PBEsol gives trigonal Al2BP2As [P3m1] a lowest zone-center optical phonon frequency (negative if imaginary) of 86.88 cm^-1.
PBEsol gives orthorhombic rubidium hydrogen sulfide [Cmc2_1] (under an applied pressure of 3 GPa) a lowest zone-center optical phonon frequency (negative if imaginary) of 37.67 cm^-1, a ⟨ε∞⟩ of 3.538 and a n_avg (long-wavelength limit, mean over directions) of 1.881.
r2SCAN predicts that HfZr3Pd2 [P4mm] has a lowest zone-center optical phonon frequency (negative if imaginary) of 67.43 cm^-1.
HSE06 gives tetragonal TaNi [P4/nmm] a lowest zone-center optical phonon frequency (negative if imaginary) of 146.0 cm^-1.
r2SCAN gives TaIrSi [F-43m] a lowest zone-center optical phonon frequency (negative if imaginary) of 201.2 cm^-1.
SevenNet-l3i5 (machine-learned potential) predicts that monoclinic InGaAl4N3P3 [Cm] (+3% strain along [100], no Poisson relaxation) has a lowest zone-center optical phonon frequency (negative if imaginary) of 75.55 cm^-1.
MACE-MPA-0 (machine-learned potential) predicts that monoclinic PbTi4O9 [C2] has a lowest zone-center optical phonon frequency (negative if imaginary) of 15.83 cm^-1.
LDA gives cubic Cs2NaGaH6 [Fm-3m] a lowest zone-center optical phonon frequency (negative if imaginary) of 85.32 cm^-1, a ⟨ε∞⟩ of 4.506, a n_avg (long-wavelength limit, mean over directions) of 2.123 and a Δn (ne − no) of 0.000.
PET-MAD-S 1.6+D3(BJ) (machine-learned potential) gives monoclinic tetraarsenic pentasulfide [P2_1/m] a lowest zone-center optical phonon frequency (negative if imaginary) of 34.42 cm^-1.
PET-OMAD-S (machine-learned potential) gives tetragonal Mg3IrAu2 [P4/mmm] a lowest zone-center optical phonon frequency (negative if imaginary) of 61.10 cm^-1.
HSE06 predicts that orthorhombic GaAlBN3 [Imm2] has a lowest zone-center optical phonon frequency (negative if imaginary) of 213.0 cm^-1.
r2SCAN gives WC-type ruthenium monoboride ((11-20) biaxial strain, ε = +3.6%) a lowest zone-center optical phonon frequency (negative if imaginary) of 453.5 cm^-1.
HSE06 predicts that VMnGa [I4mm] (+1.5% uniaxial strain along [001], other dimensions held) has a lowest zone-center optical phonon frequency (negative if imaginary) of 189.4 cm^-1.
GAM gives Hg3ZnTe4 [Pm] a lowest zone-center optical phonon frequency (negative if imaginary) of 16.99 cm^-1.
MACE-MPA-0 (machine-learned potential) gives monoclinic Sr2PbSnO6 [P2_1/c] (under an applied pressure of 8 GPa) a lowest zone-center optical phonon frequency (negative if imaginary) of 76.39 cm^-1.
PBEsol predicts that tetragonal K3In2Br5 [I4/mmm] has a lowest zone-center optical phonon frequency (negative if imaginary) of 14.71 cm^-1, a ⟨ε∞⟩ of 4.230 and a n_avg (long-wavelength limit, mean over directions) of 2.057.
PBEsol predicts that tetragonal Gd2AsN [P4/mmm] has a lowest zone-center optical phonon frequency (negative if imaginary) of -175.0 cm^-1.
PBEsol predicts that Ruddlesden-Popper Sr3Fe2O6 [I4/mmm] (+4.5% shear strain between [001] and [110]) (remark: not the ground state) has a lowest zone-center optical phonon frequency (negative if imaginary) of 87.66 cm^-1.
PET-OMAD-S (machine-learned potential) gives monoclinic Sc6AlGaSi4 [C2/m] ((001) biaxial strain, ε = +1.6%) a lowest zone-center optical phonon frequency (negative if imaginary) of 89.29 cm^-1.
PBEsol predicts that orthorhombic CuSi [Immm] (under an applied pressure of 7.5 GPa) has a lowest zone-center optical phonon frequency (negative if imaginary) of 99.39 cm^-1.
PBEsol predicts that rhombohedral ZnLa2SiO6 [R-3] has a lowest zone-center optical phonon frequency (negative if imaginary) of 51.08 cm^-1, a ⟨ε∞⟩ of 4.968, a n_avg (long-wavelength limit, mean over directions) of 2.229 and a Δn (ne − no) of -0.039.
LDA gives zinc-blende CdSe [F-43m] (-3% uniaxial strain along [110]) a lowest zone-center optical phonon frequency (negative if imaginary) of 177.0 cm^-1.
PET-OMAD-S (machine-learned potential) gives RbNaCa2AsSb [P4mm] a lowest zone-center optical phonon frequency (negative if imaginary) of -27.11 cm^-1.
MACE-MPA-0 (machine-learned potential) predicts that trigonal Cu2CrO2 [P-3m1] (remark: not the ground state) has a lowest zone-center optical phonon frequency (negative if imaginary) of 49.33 cm^-1.
SevenNet-0+D3(BJ) (machine-learned potential) gives hexagonal mercury(II) oxide ((11-20) biaxial strain, ε = +4.5%) a lowest zone-center optical phonon frequency (negative if imaginary) of 30.60 cm^-1.
HSE06 predicts that tetragonal SrSnN [P4/nmm] has a lowest zone-center optical phonon frequency (negative if imaginary) of 81.60 cm^-1.
r2SCAN predicts that trigonal Cs2La2SSe3 [P3m1] ((0001) biaxial strain, ε = +1.5%) has a lowest zone-center optical phonon frequency (negative if imaginary) of 30.96 cm^-1, a ⟨ε∞⟩ of 4.663, a n_avg (long-wavelength limit, mean over directions) of 2.159 and a Δn (ne − no) of -0.196.
PET-OMat-S+D3(BJ) (machine-learned potential) gives H2GaBr5 [P1] a lowest zone-center optical phonon frequency (negative if imaginary) of 37.76 cm^-1.
HSE12s predicts that tetragonal ZrIr2Ni [P4/mmm] has a lowest zone-center optical phonon frequency (negative if imaginary) of 142.0 cm^-1.
LDA gives tetragonal In2Al2PSb3 [P-4m2] a lowest zone-center optical phonon frequency (negative if imaginary) of 45.75 cm^-1.
PBEsol predicts that orthorhombic Ca2RhNiZn [Imm2] (under an applied pressure of 6 GPa) has a lowest zone-center optical phonon frequency (negative if imaginary) of 115.5 cm^-1.
r2SCAN predicts that cubic Ni7Ag [Fm-3m] has a lowest zone-center optical phonon frequency (negative if imaginary) of 108.5 cm^-1.